* AlSbO3 (R-3): r2SCAN meta-GGA density 4.42 g/cm³, energy above competing phases -9 meV/atom, cohesive energy 5.31 eV/atom
* NdCr19O48 (R3): r²SCAN+U (remark: 4f moments left out; the magnetic order is undecided) largest atomic moment 2.28 μB, magnetisation 0.03 T, lead of parallel spins over the best other order -7 meV per magnetic atom
* Cd$_{2}$ZnAlSi$_{2}$As$_{5}$Se (P1): HSEsol electronic permittivity 9.09, lowest optical vibration at Γ 50 cm⁻¹, highest vibration at Γ, with the longitudinal shift 435 cm⁻¹
* Ca$_{6}$Pd$_{3}$PtO$_{12}$ (P$\bar{1}$): r2SCAN meta-GGA net magnetic moment 0.00 μB/atom
* MgMnF$_{4}$ (Cmmm): r²SCAN+U (remark: the magnetic order is undecided) largest atomic moment 4.27 μB, magnetisation 0.81 T, lead of parallel spins over the best other order 0.0 meV per magnetic atom
* CoNi$_{2}$Si$_{6}$ (Immm), spin-orbit: if heavy: phonons alone in r²SCAN, at 300 K phonon-limited resistivity at 300 K in r2SCAN, with any correction for spin-orbit coupling 5.90 μΩ cm, mean free path of electrons at 300 K in r2SCAN, with any correction for spin-orbit coupling 33.1 nm
* YAgO2 (P63/mmc), temperature: 300: Boltzmann equation in r²SCAN mean lattice thermal conductivity at 300 K by the Boltzmann equation in r2SCAN 18.14 W/(m K), lattice thermal conductivity in its worst direction at 300 K by the Boltzmann equation in r2SCAN 14.59 W/(m K), ratio of the best direction's lattice thermal conductivity to the worst's at 300 K by the Boltzmann equation in r2SCAN 1.73, mean width of the phonons, as a share of their frequency, at 300 K by the Boltzmann equation in r2SCAN 1.69 %, share of the lattice thermal conductivity that is tunnelling between modes at 300 K by the Boltzmann equation in r2SCAN 0.98 %
* BeZn$_{3}$Al$_{4}$Sb$_{4}$Te$_{4}$ (Pm): r²SCAN+rVV10 formation energy -0.36 eV/atom